## wurtzite GaN (P6_3mc, #186), C_Ga-P_N
DFT (r2SCAN) results
remark: C_Ga–P_N(+5) may not be converged; C_Ga–P_N(+1) can rearrange into a lower defect; C_Ga–P_N can rearrange into a lower defect
charge-state transition level (5+/+) referenced to the VBM: -0.21 eV

## CaSiO3-walstromite, point defect Er_Ca, Wyckoff site 2i, x = 0.24, y = 0.26, z = 0.0
r2SCAN with HSE06 band edges results
remark: further charges may be stable; 4f levels left out
charge-state transition level (+/−) referenced to the VBM: 5.96 eV
charge-state transition level (+/−) under the CBM: 0.63 eV